Calculated properties

Crystal; Space group; Theory; Volume per atom [Å3/atom]
Sr5Ag2Bi5; C2/m; r2SCAN+rVV10; 32.8
monoclinic Tl2Cr3S6; C2/m; r2SCAN meta-GGA; 21.3
rhombohedral Cs2Pa3ReO12; R-3m; r2SCAN meta-GGA; 19.3
tetragonal Sr2Ir4Ga3Sn; P-4m2; r2SCAN meta-GGA; 19.8